Computed values

formula	theory	segregation energy from the bulk [eV]	shift of the electron barrier [eV]
P for Si in the film (site 12, with 4 Ti and 4 Si as neighbours) at a contact of amorphous Ti0.33Si0.67 on Si, sample 1	HSE06 + SOC	-0.75	0.06